Formula, Symmetry, Method, Result
Zr2IrAl, #11, r²SCAN, interband part of Im ε(ω) at a photon energy of 0.5 eV 56; interband part of Im ε(ω) at a photon energy of 0.75 eV 36; interband part of Im ε(ω) at a photon energy of 1 eV 31; interband part of Im ε(ω) at a photon energy of 1.25 eV 32; interband part of Im ε(ω) at a photon energy of 1.5 eV 27; interband part of Im ε(ω) at a photon energy of 2 eV 19
Ca2Pd4InSi3, #115, r²SCAN, interband part of Im ε(ω) at a photon energy of 3 eV 3.8; interband part of Im ε(ω) at a photon energy of 5 eV 6.0
Ti4Mn, #87, r²SCAN, interband part of Im ε(ω) at a photon energy of 3 eV 22; interband part of Im ε(ω) at a photon energy of 5 eV 8.1
BaRh6Ge3Si, #187, r²SCAN, interband part of Im ε(ω) at a photon energy of 0.5 eV 37; interband part of Im ε(ω) at a photon energy of 0.75 eV 47; interband part of Im ε(ω) at a photon energy of 1 eV 36; interband part of Im ε(ω) at a photon energy of 1.25 eV 27; interband part of Im ε(ω) at a photon energy of 1.5 eV 26; interband part of Im ε(ω) at a photon energy of 2 eV 24
Mg2In9Bi, P4/mmm, r²SCAN, interband part of Im ε(ω) at a photon energy of 0.5 eV 228; interband part of Im ε(ω) at a photon energy of 0.75 eV 113; interband part of Im ε(ω) at a photon energy of 1 eV 85; interband part of Im ε(ω) at a photon energy of 1.25 eV 60; interband part of Im ε(ω) at a photon energy of 1.5 eV 38; interband part of Im ε(ω) at a photon energy of 2 eV 18
LiPtAl2, #225, r²SCAN, interband part of Im ε(ω) at a photon energy of 3 eV 6.1; interband part of Im ε(ω) at a photon energy of 5 eV 9.8
MnAl, #129, r²SCAN, interband part of Im ε(ω) at a photon energy of 3 eV 16; interband part of Im ε(ω) at a photon energy of 5 eV 11
LaPtAlN, #129, r²SCAN, interband part of Im ε(ω) at a photon energy of 0.5 eV 6.5; interband part of Im ε(ω) at a photon energy of 0.75 eV 14; interband part of Im ε(ω) at a photon energy of 1 eV 11; interband part of Im ε(ω) at a photon energy of 1.25 eV 9.1; interband part of Im ε(ω) at a photon energy of 1.5 eV 6.8; interband part of Im ε(ω) at a photon energy of 2 eV 4.3
MnPd6Sn, #123, r²SCAN, interband part of Im ε(ω) at a photon energy of 3 eV 13; interband part of Im ε(ω) at a photon energy of 5 eV 6.4
Mg6PdSn, #123, r²SCAN, interband part of Im ε(ω) at a photon energy of 3 eV 9.1; interband part of Im ε(ω) at a photon energy of 5 eV 2.5
CuBrCl3, P-1, r2SCAN+rVV10, interband part of Im ε(ω) at a photon energy of 0.5 eV 29; interband part of Im ε(ω) at a photon energy of 0.75 eV 18; interband part of Im ε(ω) at a photon energy of 1 eV 6.6; interband part of Im ε(ω) at a photon energy of 1.25 eV 7.7; interband part of Im ε(ω) at a photon energy of 1.5 eV 5.7; interband part of Im ε(ω) at a photon energy of 2 eV 3.9
NiAgIn, #63, r²SCAN, interband part of Im ε(ω) at a photon energy of 3 eV 12; interband part of Im ε(ω) at a photon energy of 5 eV 7.9